Calculated properties

crystal	space group	theory	remark	result
CaAu2Sn7	I4/mmm	MACE-MPA-0 (machine-learned potential)	-	second-order elastic constant C11 60.83 GPa; second-order elastic constant C12 51.97 GPa; second-order elastic constant C13 44.84 GPa; second-order elastic constant C33 63.72 GPa; second-order elastic constant C44 -6.23 GPa
MoAl2	P6422	MACE-MPA-0 (machine-learned potential)	doubtful: the cell is unstable against strain in DFT	second-order elastic constant C11 268.2 GPa; second-order elastic constant C12 130.2 GPa; second-order elastic constant C13 95.76 GPa; second-order elastic constant C33 309.0 GPa; second-order elastic constant C44 -31.91 GPa
AuNi₂Sn	F4̄3m	PET-OMat-S (machine-learned potential)	-	second-order elastic constant C11 123.6 GPa; second-order elastic constant C12 152.6 GPa; second-order elastic constant C44 40.93 GPa
Cd₆InSb	I4/mmm	HSE	-	second-order elastic constant C11 49.60 GPa; second-order elastic constant C12 47.20 GPa; second-order elastic constant C13 34.86 GPa; second-order elastic constant C33 71.93 GPa; second-order elastic constant C44 -3.22 GPa
CdPd₆	R3̄	MACE-MPA-0 (machine-learned potential)	doubtful: the cell is unstable against strain in DFT	second-order elastic constant C11 232.5 GPa; second-order elastic constant C12 118.0 GPa; second-order elastic constant C13 79.95 GPa; second-order elastic constant C33 247.6 GPa; second-order elastic constant C44 23.33 GPa
Si3Sn	Fm-3m	r²SCAN	doubtful: the cell is unstable against strain in DFT	second-order elastic constant C11 43.19 GPa; second-order elastic constant C12 87.62 GPa; second-order elastic constant C44 -36.08 GPa
BiCu₂InSe₄	I4̄2m	MACE-MPA-0 (machine-learned potential)	-	second-order elastic constant C11 52.28 GPa; second-order elastic constant C12 40.58 GPa; second-order elastic constant C13 38.71 GPa; second-order elastic constant C33 54.64 GPa; second-order elastic constant C44 -6.95 GPa
Cu₃MoTe₄	P4̄3m	HSE	doubtful: the cells may be in different spin or electronic states, so their differences needn't come from the stated change	second-order elastic constant C11 7.04 GPa; second-order elastic constant C12 29.40 GPa